Calculated properties

At the HSE12s level, the (001) surface of RuCo2Ni2 in C2/m (10.6 Å film) shows a calculated electronic band gap of 0.00 eV.
According to PBEsol+SOC, a Heusler GdCu2In(110) slab (thickness t = 9.3 Å) has a work function φ of 3.49 eV.